DFT results

Task: estimate the r2SCAN+rVV10 result for the surface obtained by adsorbing 0.8 HCl per nm² on the bare (001) face of anatase TiO2 (1.28 nm² cell) (remark: a rebuilt layer, which a real surface needn't reach; from a provisional projection; the starting surface has a lower form).
Answer: mean ICOHP of the intact back bonds to Ti before the modification (surface O bonded to 1 H of the added atoms) -7.91 eV and mean ICOHP of the intact back bonds to Ti after the modification (surface O bonded to 1 H of the added atoms) -7.18 eV